Task: estimate the DFT (r2SCAN) result for tungsten aluminum boride (WAlB) [Cmcm, no. 63].
Answer: resistivity ρ<sub>a</sub> at room temperature 12 μΩ cm, b-axis resistivity at room temperature 57 μΩ cm and resistivity ρ<sub>c</sub> at room temperature 20 μΩ cm

Q: What does r2SCAN + spin-orbit coupling give for MgCd<sub>2</sub>Se<sub>3</sub> [Imm2, no. 44]?
A: The number density of carriers of each sign without doping at 900 K is 1.1e+15 cm⁻³.

Task: estimate the DFT (r2SCAN) result for In7Te10 [R32] (remark: signs depend on the cell's orientation).
Answer: nonlinear optical coefficient d<sub>11</sub> 27.9 pm/V

Q: What does r2SCAN+U give for CoSc2O4 [Fd-3m]?
A: The mean onsite force constant of the cobalt atoms is 146 N/m, the mean onsite force constant of the scandium atoms is 276 N/m and the mean onsite force constant of the oxygen atoms is 187 N/m.